First-principles data

## Ag2In(001) surface (No. 63), 4.8 Å slab
r²SCAN results
remark: doubtful
density of states within about 0.2 eV of the Fermi level: 0.447 states/eV per atom

## Nb4Mo3Cr(110) surface (No. 123), 11.2 Å slab
HSE12 results
density of states within about 0.2 eV of the Fermi level: 0.611 states/eV per atom

## LaTiAlGe2 (I-4m2), (100) surface, 10.2 Å film
r²SCAN results
density of states within about 0.2 eV of the Fermi level: 0.742 states/eV per atom

## ZrNi2Sn(10-10) surface (No. 194), 11.0 Å slab
HSE results
density of states within about 0.2 eV of the Fermi level: 0.499 states/eV per atom